First-principles data

formula  case  functional  remark  result
diamond cubic Si  Pt–O defect pair (Pt_Si–O_i), charge -1, Cs symmetry, local vibrational mode: the highest of 2, an asymmetric Si-O-Si stretch  r²SCAN  -  Δω_harm (¹⁶O → ¹⁸O at the defect O) -51.3 1/cm
borophosphosilicate glass with three B and two P to 14 Si  -  DD-PBE0 on r2SCAN+rVV10 cells  the glass is a bond-switching model  theoretical electronic gap with band tails included 9.91 eV